Computed values

We ran r²SCAN+rVV10 on monoclinic GeSeSnTe (Pm) and found that its mean atomic volume is 27.9 Å3/atom.